Simulation summary

Within ωB97X-D3(BJ), the reaction of InClI2 with HI to form InI3 and HCl in the gas phase is found to have a newly formed In–I bond distance in product 1 of 2.60 Å, an In–I Mayer bond order in the first product (new bond) of 1.11, a net atomic charge of In in the first product by Hirshfeld partitioning of 0.42 e, a new H–Cl bond length in the second product of 1.28 Å and a Mayer bond order of the new H-Cl bond in the second product of 0.99.